First-principles data

| crystal | space group | system | functional | remark | result |
|---|---|---|---|---|---|
| amorphous SiO2 with 4.1 OH per nm², carrying the product of O-H* + RuCpEt(CO)2 → O-Ru(C5H5)(CO)2* + C2H6 | - | H2 adsorbed, 1.45 nm² cell, gas at 10 Pa | transition-state theory on HSE06-D3(BJ)//r2SCAN+rVV10 | not checked against measurements; one patch of a glass that a learned potential made; the precursor's own reaction is doubtful; the slab has a lower form | common logarithm of the fraction of sites occupied by the intact molecule at equilibrium at 250 °C, disregarding reactions -7.9 |
| clean Cu(111) | - | reaction EtOH → C2H5O* + H* (by C-H scission; EtOH = ethanol), 0.88 nm² cell | r2SCAN+rVV10 | - | q_Bader of the reacting Cu atom at the transition state 0.13 e; q_Bader of the reacting C atom at the transition state 0.55 e; q_Bader of the reacting H atom at the transition state -0.23 e |
| H-passivated Ge(110) (one H per top-layer Ge) | - | recoil ejection of GeH from the surface, kick along the outward normal to the group GeH as a whole, which has 3 Ge-Ge bonds to the surface and whose Ge lies 1.26 Å below the highest atom, 1.36 nm² cell at 0 K | PBEsol on r2SCAN geometries | the same calculation in r2SCAN missed its lab check on differences between elements' cohesive energies | ΔE for removal of neutral GeH to infinity (all atoms frozen) 6.11 eV |
| Cu adatom on Al-terminated D513 Cu2Al3(0001) | - | top atoms shifted to the lowest form found in the cut's own cell | r2SCAN + transition-state theory with r2SCAN vibrations | this method missed its lab check on pure metals' adatoms; this form of the face wouldn't be stable in equilibrium | log10[D_defect (cm²/s)] at T = 300 °C -12.6 |
| CHNH* dissociation to CH* + NH* on Si-terminated TiSi2 (C54) (111) | - | - | optB88-vdW//rev-vdW-DF2 | the same calculation in rev-vdW-DF2 missed its lab check; the surface itself rearranges | activation energy from the adsorbed reactant 1.04 eV |
| amorphous form of InGaZnO4 | - | Zn atom (neighbours O at 1.97, 2.05, 2.05 and 2.09 Å; H at 1.72 Å; nearest metal In at 2.91 Å; 1.72 Å from the defect) at interstitial H (charge -1; as H on metal; nearest metals Zn at 1.7 Å, In at 1.8 Å, Zn at 2.8 Å, In at 2.8 Å and Ga at 2.9 Å) | r2SCAN ΔSCF | not checked against measurements; a learned potential made the glass; usually not the lowest form at this charge; without the cell's charged background, about 0.2 eV higher per unit of positive charge | Zn 2p core-level binding energy shift relative to the Zn average in the defect-free film -0.15 eV |
| fragmentation of surface-bound Co(CO)3(NO) into Co(CO)3 and NO adsorbates on Si-terminated CoSi2(111) after preadsorption of 2.7 × 10¹⁴ O atoms/cm² | - | 1.12 nm² cell | harmonic transition-state theory on rev-vdW-DF2 | this method missed its lab check on clean surfaces' barriers; the surface itself rearranges; DFT didn't follow the whole path | log10(k1/s⁻¹), forward step, T = 200 °C 5.1; log10(k1/s⁻¹), forward step, T = 300 °C 6.4; log10(k1/s⁻¹), forward step, T = 400 °C 7.2; log10 of the reverse rate constant in s⁻¹ at 300 °C, per site at unit coverages -9.0; log₁₀ of the reaction probability per gas-surface collision at 300 °C, without blocking by the layer -6.5 |
| monoclinic HfO2(-111) hydroxylated to 2.3 bridged and 2.3 terminal OH groups/nm² | - | C atom (in C8H8O2Ru; bonded to O and Ru; one of 2 alike) of the adsorbed product of the step Ru(chd)(CO)3 → Ru(chd)(CO)2* + CO (chd = 1,3-cyclohexadiene), coverage 0.76 per nm² | PBEsol ΔSCF on r2SCAN+rVV10 geometries | its lab check passed, but had no case like this; the product may have lower forms | C 1s core-level binding energy (CLBE, from the surface's pre-adsorption vacuum level, aligned to one measured peak) 291.84 eV |
| amorphous oxide of In and Zn in the atomic ratio 1:5 | - | O atom (bonded to 1 In and 3 Zn; 3.54 Å from the defect) at an O vacancy holding one H (charge +1; as H on metal; the missing O was bonded to 4 Zn; nearest metals Zn at 2.0 Å, Zn at 2.1 Å, Zn at 2.2 Å, Zn at 2.6 Å and Zn at 3.6 Å) | HSE06 on r2SCAN geometries | such values missed their lab check; a learned potential made the glass; includes a lasting rearrangement of the glass | electric quadrupole coupling constant C_Q of the O-17 nucleus 3.71 MHz |
| rupture of the silicon–oxygen bond of the low-k organosilicate model compound Si(CH3)3-OSiH3 by HCl in an aqueous medium | - | 3 further explicit waters, etchant at 1 mol/L, its parts already together, direct path with no adduct | ωB97M-V/C-PCM//B3LYP-D4 | this method missed its lab check | ΔG of the reactant complex vs. separated reactants (25 °C) 28.7 kJ mol⁻¹; G_rel of the TS (Si–Cl formation + Si–O scission + 2 H transfers, 25 °C, zero at isolated reactants) 86.8 kJ mol⁻¹; Gibbs energy ΔG of the post-reactive complex relative to the reactants at infinite separation (25 °C) 49.9 kJ mol⁻¹ |
| CO2 adsorbed on the Rh(111) surface precovered with 6.0 × 10^14 O atoms/cm² | - | 1.01 nm² cell | rev-vdW-DF2 | - | adsorbate net charge from Bader charge analysis 0.00 e; adsorption-induced work function change -0.24 eV; highest harmonic wavenumber of the adsorbate 2323 1/cm |
| orthorhombic LiSr2Ge3 | Pnnm, #58 | r2SCAN structure, axes c < a < b | r2SCAN + spin-orbit coupling | - | a-axis ρ₀λ figure of merit in the constant-mean-free-path approximation 81.3 ×10⁻¹⁶ Ω m²; (ρ₀λ)_b, constant mean free path 1270 ×10⁻¹⁶ Ω m²; resistivity–mean free path product for transport along c, constant-λ approximation 20.6 ×10⁻¹⁶ Ω m²; resistivity times electron mean free path (same λ for all states, from the directional mean of the conductivity) 48.6 ×10⁻¹⁶ Ω m² |
| clean Co(0001) | - | ordered monolayer of the phosphonic acid C2H7O3P (R-PO(OH)2 → RPO3H* + ½ H2, R = ethyl), 3.17 molecules per nm², 1 per cell | optB88-vdW on rev-vdW-DF2 geometries | not checked against measurements; noisy by about 0.05 eV | bare-substrate work function 5.24 eV |
| the transition state of the gas-phase ligand exchange RhCp(CO)2 + AlCl3 → RhCl(CO)2 + AlCpCl2 | - | singlet path, step 1 of 2 | ωB97X-D3(BJ) | - | Rh–C separation for the bond that undergoes scission in the reaction 2.22 Å; Mayer bond order of the Rh–C bond broken in the reaction 1.19; Al–Cl separation for the bond that undergoes scission in the reaction 2.16 Å; Mayer bond order of the Al–Cl bond broken in the reaction 0.88; Rh-Cl bond distance (bond that forms during the reaction) 2.88 Å; MBO of the Rh–Cl bond that forms in the reaction 0.26 |
| Ga vacancy near the interface of Al2O3 on GaN(0001) | - | 4.2 Å into the GaN from interface 2, the N face, (000-1), of GaN against Al2O3, at a site bonded to 4 N | HISS | one site in one model; a metastable level in HSE06; a broken-symmetry spin state; the same calculation in HSE06 missed its lab check | (+1/0) charge transition level above the VBM of GaN 1.28 eV |
| hydroxylated m-ZrO2(-111) surface (4.5 bridging OH/nm²) | - | reaction O-H* + MoO2Cl2 → O-MoO2Cl* + HCl at a full inhibitor layer of bis(dimethylamino)dimethylsilane (bound by SiMe2(NMe2)2 + H* → SiC4H12N* + C2H7N; 2.3 per nm²), 1.33 nm² cell | rev-vdW-DF2//r2SCAN+rVV10 | not checked against measurements; other bonds change too; the reference layer relaxed to a lower form | ΔE_rxn (separated reactants → separated products) 0.97 eV |
| gaseous InCl(NC4H8) | - | name: chloro(pyrrolidino)indium | ωB97M-V//ωB97X-D3(BJ) | not checked against measurements | IP_ad (cation is a complex of weakly interacting fragments) 4.92 eV |
| amorphous In-Ga-Zn oxide (In:Ga:Zn = 10:1:1) | - | O atom (neighbours In at 2.03 Å (which has 4 O), In at 2.15 Å (5 O), In at 2.36 Å (6 O); 1.37 Å from the defect) at an O vacancy (charge +2; the missing O was bonded to 3 In; nearest metals In at 2.1 Å, In at 2.3 Å, In at 2.5 Å, In at 2.9 Å and In at 3.4 Å), 1 eV broadening, energy scale calibrated to ZnO's measured peak | r2SCAN with half a core hole | such values missed their lab check; a learned potential made the glass | O K-edge absorption onset at a cross section of 0.25 Mb 530.50 eV; E_centroid (O K-edge XAS, 528–548 eV) 537.95 eV; O K-edge XANES peak energy (peak 1 of 2) 533.3 eV; O K-edge absorption peak energy (2nd of 2 peaks) 546.3 eV |
| the reaction Ir(EtCp)(chd)* → Ir(cyclo[CH2CHCHCHCHCH])(EtCp)* + H* on Ir(211) | - | chd: 1,3-cyclohexadiene | optB88-vdW//rev-vdW-DF2 | the same calculation in rev-vdW-DF2 missed its lab check; DFT didn't follow the whole path | activation energy from the adsorbed reactant 0.11 eV; Ea,app (from the gas-phase reactant) -4.73 eV |
| La-doped polar orthorhombic Hf0.5Zr0.5O2 (Pca2₁) with La on 6.25% of cation sites and charge-compensating vacancies on 1.56% of O sites | - | clamped to the polar phase's (001) plane at +2% biaxial strain, in its own lowest orientation, one quasi-random Hf15Zr15La2O63 cell | DFT (LDA) | not checked against measurements | shortest lattice parameter of the pseudocubic cell 4.959 Å; intermediate-length cell edge in the pseudocubic setting 5.123 Å; max(apc, bpc, cpc) 5.330 Å |
| gas-phase dissociative electron attachment e⁻ + PhSH → C6H5S⁻ (SMILES [S]c1ccccc1) + H | - | parent molecule: benzenethiol | r2SCAN-D4//ωB97X-D3(BJ) | not checked against measurements | 0 K thermochemical threshold energy 1.00 eV |
| otherwise H-saturated Si(110) surface | - | band of the Si-H stretch of SiH bonded to Ge and two Si (one mode per cell) at the reacting site before the step SiH2Cl* → SiH* + HCl(g) (at two bonded surface atoms (Ge-SiH2Cl and Ge-H)), 1.3 nm² cell | DFT-PBEsol | - | bond length averaged over the stretching bonds 1.506 Å |
| regular Si-Si bond with added 2 H near the interface of nitrided SiO2 on Si(001) | - | 1.2 Å into the Si from interface 1 | hybrid DFT (HSE06) | one site in one model; one charge is only metastable; this method missed its lab check | (+2/0) charge transition level above the Si VBM -0.32 eV; (+1/0) charge transition level above the Si VBM -1.24 eV |
| cubic diindium trioxide | - | Cu_i migration, path: the lowest for long-range travel, charge +2 | DFT-PBEsol | not checked against measurements | activation energy for migration 0.25 eV |